Calculated properties

Within HSE06, interstitial Co in diamond cubic Si in Fd-3m (charge 0, spin 1/2, about D3d symmetry, nucleus: Si with 4 Si at 2.36 Å, 5.9 Å from the atom with the most spin, mean of 12 alike) (remark: not HSE06's ground state; the isotropic part lacks core polarization) is found to have a weakest principal silicon-29 hyperfine coupling of 4.63 MHz, a ²⁹Si principal hyperfine coupling constant (intermediate in magnitude) of 4.86 MHz and a silicon-29 hyperfine interaction along the principal axis of strongest coupling of 5.27 MHz. Substitutional beryllium on the carbon site in 4H-SiC in P6_3mc, no. 186 (4H polytype, charge +3, spin 1/2, on the quasi-cubic site of C, about C1 symmetry, nucleus: Si with 4 C at 1.87 to 1.89 Å, 3.07 Å from the atom with the most spin) was studied in HSE06 (remark: the isotropic part lacks core polarization), where its weakest principal silicon-29 hyperfine coupling equals -33.1 MHz, its ²⁹Si principal hyperfine coupling constant (intermediate in magnitude) equals -33.3 MHz and its silicon-29 hyperfine interaction along the principal axis of strongest coupling equals -35.9 MHz.